Computed values

[DFT-HSE06] KSbO3-type potassium bismuthate: enthalpy of formation = -1.09 eV per atom
[r²SCAN+rVV10] Be₁₃Se₁₅ in Pmmn, No. 59: net magnetization = 0.00 μB/atom